rev-vdW-DF2 run on Br on Se's site in free-standing monolayer 1T-ZrSe2 finished: lowest-energy charge state for a mid-gap Fermi level = 1 e
PBEsol + Boltzmann transport with a constant mean free path run on L10 NiZn, r²SCAN geometry (remark: the same calculation in r2SCAN missed its lab check; so anisotropic that a polycrystal's value can lie far from the mean) finished: nH(295 K) from the magnitude of the mean Hall coefficient = 50.9 ×10²² cm⁻³, μH/λ at 295 K (mean free path λ in nm) = 0.127 cm²/(V s)
r2SCAN+rVV10 run on a-SiOₓ (x = 1.75, Si40O70 model), reaction Si-O + HF → Si-F + H-O of one molecule with one Si-O bond, for one 1.62 Å bond taken as typical, leaving O linking 2 Si at 135°, attacked Si 4-fold coordinated by O, before uptake of the gas molecule (remark: the glass is a bond-switching model) finished: Bader charge on the attacked Si atom = 3.27 e, Bader charge on the leaving O atom = -1.63 e
HISS run on O-vacancy defect near the interface of an amorphous Al2O3 film on amorphous InGaZn4O7, 2.1 Å into the amorphous Al2O3 from interface 2, total charge +1, reaction: H in the O vacancy → the vacancy + H on a nearby anion (remark: one path at one site in one model; not checked against measurements) finished: barrier height for the reverse reaction = 1.30 eV
HSE06 + Boltzmann transport with a constant mean free path run on orthorhombic SrPdIn4 (Cmcm, No. 63), r²SCAN meta-GGA geometry, axes labelled b, c, a from longest to shortest (remark: the same calculation in r2SCAN missed its lab check; a component's sign depends on the scattering that is assumed) finished: weak-field ordinary Hall coefficient at 295 K with the magnetic field along the a axis = 0.928 ×10⁻¹⁰ m³/C, normal Hall coefficient at 295 K (low field along b, negative for n-type conduction) = 1.08 ×10⁻¹⁰ m³/C, ordinary weak-field Hall coefficient at 295 K with the field along the c axis (negative for electron-like carriers) = 1.96 ×10⁻¹⁰ m³/C, direction-averaged ordinary low-field Hall coefficient RH at 295 K (negative for electrons) = 1.32 ×10⁻¹⁰ m³/C
PBE0-D3(BJ) run on gas-phase reaction Ge2H6 → GeH2(GeH3) + H finished: reactant Ge-H distance to the leaving group = 1.528 Å, total bond order to the leaving ligand (Wiberg-Mayer analysis) = 0.97, relaxed force constant of the cleaved bond, before cleavage = 267 N/m, q_Bader(leaving ligand) in the reactant = -0.34 e, vertical electronic dissociation energy (unrelaxed fragments) = 350 kJ/mol
rev-vdW-DF2//r2SCAN+rVV10 run on fluorinated m-ZrO2(-111) with 18.0 F/nm², reaction Zr* + 4 F* + H2(g) → Zr vacancy + ZrHF3(g) + HF(g) at a top Zr atom (originally bonded to already come out onto the surface, 6.4 Å from its site, and has 6 F), 1.33 nm² supercell with the surface rebuilt (remark: r2SCAN+rVV10 missed its lab check on which materials etch; the surface has many rebuilt forms, and lower ones may exist; the surface is metastable, as it has a lower form) finished: ΔE_rxn per atom removed (overall reaction) = 4.21 eV
rev-vdW-DF2 run on loss of one F atom from adsorbed SiF2CH3 to the surface, forming SiFCH3* and F*, on Si-terminated NiSi2(111) (remark: not checked against measurements) finished: reaction energy for separately adsorbed reactants and products = 0.32 eV